Calculated properties

| compound | case | functional | net magnetization [μB/atom] |
|---|---|---|---|
| CrPCl | freestanding sheet, uniaxial ΔL/L0 = +2% along the in-plane direction orthogonal to a shortest lattice vector | DFT-PBEsol | 0.7 |